r2SCAN+D3(BJ) gives a (010) slab of Ag2Te3 (Immm, no. 71) (4.3 Å film) an electron work function of 4.05 eV.
HSE12s+SOC gives a thin (100)-oriented layer of MgAg2Cu (about 10 Å thick ({110} on the underlying tetragonal axes), with Cd for the outermost Ag) an electron work function of 3.94 eV.
optB86b-vdW predicts that a (100) film of IrPTe (about 10 Å thick (on the ordered crystal's own axes), with Se for the outermost Te) has an electron work function of 5.14 eV.
DFT-r2SCAN gives a (100) slab of Ti3CN2 (P4/nmm, no. 129) (9.0 Å film) an electron work function of 3.26 eV.
HSEsol predicts that a thin (001)-oriented layer of MgZrN2 (about 11 Å thick ({11-20} on the underlying hexagonal axes), with Cu for the outermost Mg) (remark: doubtful: this k-mesh is coarse for a metal) has an electron work function of 3.39 eV.
DFT-PBEsol predicts that a (110) slab of ScPt2Si (Cmcm, no. 63) (10.3 Å film) has an electron work function of 5.02 eV.
r2SCAN+D3(BJ)-ATM predicts that a (110) slab of CaScHf2N4 (Imma, no. 74) (4.6 Å film) has an electron work function of 2.55 eV.
r2SCAN+SOC gives the (110) surface of TiPdZnAl (F-43m) (8.7 Å film) an electron work function of 4.55 eV.
DFT-r2SCAN gives a (100) slab of CoNi4Si10 (I4/m, no. 87) (8.5 Å film) an electron work function of 4.84 eV.
vdW-DF-C09 gives a (101) slab of CaTaIr (P4/nmm, no. 129) (7.5 Å film) an electron work function of 3.18 eV.
DFT-PBEsol gives a (010) slab of Y3RhNi (P21/m, no. 11) (3.9 Å film) an electron work function of 2.86 eV.
DFT-PBEsol gives a substitutional Sb impurity at the Ta site (Sb_Ta) (next to 13 Ta and 1 Te) in a sheet of Ta5Te2 (1 in 20) (remark: doubtful) an electron work function of 4.06 eV.
PBEsol+SOC gives a (010) slab of MnIr5 (Cmmm, no. 65) (11.4 Å film) an electron work function of 5.42 eV.
DFT-HSE06 predicts that a (001) slab of In2Se (Cmcm, no. 63) (12.0 Å film) (remark: doubtful) has an electron work function of 4.09 eV.
DFT-PBEsol gives a (10-10) slab of Ag3ZnAl6 (P-3m1, no. 164) (7.6 Å film) an electron work function of 4.15 eV.
BEEF-vdW gives a thin (10-10)-oriented layer of Nb2Co3Sn (about 9 Å thick (on the ordered crystal's own axes), with Ni for the outermost Co) an electron work function of 4.46 eV.
HISS predicts that a (110) slab of IrCoPtAl (P4mm, no. 99) (7.8 Å film) has an electron work function of 4.80 eV.
DFT-HSE06 gives a (100) slab of SrInP (P4/nmm, no. 129) (10.7 Å film) (remark: doubtful) an electron work function of 3.63 eV.
v2-sregTM predicts that a thin (100)-oriented layer of NbPd (about 9 Å thick (on the ordered crystal's own axes)) has an electron work function of 4.52 eV.
DFT-PBEsol predicts that a (110) slab of Zr4WZn3 (P4/mmm, no. 123) (7.1 Å film) has an electron work function of 4.20 eV.
r2SCAN+rVV10 gives the (001) surface of CrIr4 (I4/m) (7.5 Å film) an electron work function of 5.32 eV.
DFT-PBEsol gives a (001) slab of Y3Sc2 (C2/c, no. 15) (12.4 Å film) an electron work function of 3.17 eV.
DFT-PBEsol gives the (110) surface of Hf2NbAg (P4/mmm) (9.5 Å film) an electron work function of 4.25 eV.
DFT-PBEsol predicts that a (101) slab of MoRh3Zn2 (P4/mmm, no. 123) (5.4 Å film) has an electron work function of 4.29 eV.